compound	system	theory	remark	result
missing O atom with H added, near the boundary of amorphous SiO2 on amorphous InGaZnO4 (model 2)	6.6 Å deep in a-InGaZnO4, measured from interface 1	DFT-HSE06	one site in one model; the passivant doesn't stay bonded at the defect; its depth differs with its charge	net spin moment (charge state +3) 0.00 μB; length of the H atom's shortest bond, to O (charge state +3) 0.986 Å; intrinsic atomic orbital (IAO) charge of the H atom (charge state +3) 0.38 e
a regular C-C bond with added F near the interface of SiO2 on the polar faces of 4H-SiC (model 4)	1.1 Å into the 4H-SiC from interface 1, the Si face, (0001), of 4H-SiC against SiO2	DFT-HSE06	one site in one model; the passivant doesn't stay bonded at the defect; the defect moves or rebonds away from this site	net spin moment (charge state +1) 0.00 μB; length of the F atom's shortest bond, to H (charge state +1) 0.939 Å; intrinsic atomic orbital (IAO) charge of the F atom (charge state +1) -0.51 e
a Si vacancy with added H near the interface of SiO2 on Si(001) (model 3)	3.4 Å into the Si from interface 1	DFT-HSE06	one site in one model	net spin moment (charge state -1) 0.00 μB; length of the H atom's shortest bond, to Si (charge state -1) 1.493 Å; intrinsic atomic orbital (IAO) charge of the H atom (charge state -1) -0.10 e